Calculated properties

monoclinic HfO2 (P2_1/c, no. 14), complex formed by a silicon atom occupying a hafnium lattice site and a silicon atom occupying a hafnium lattice site by r²SCAN -> pair binding energy (> 0 is attractive) for Si_Hf⁰ + Si_Hf¹⁺ ⇌ (Si_Hf-Si_Hf)¹⁺ 0.87 eV, pair binding energy (> 0 is attractive) for Si_Hf⁰ + Si_Hf⁰ ⇌ (Si_Hf-Si_Hf)⁰ 0.68 eV, pair binding energy (> 0 is attractive) for Si_Hf¹⁻ + Si_Hf¹⁻ ⇌ (Si_Hf-Si_Hf)²⁻ 0.33 eV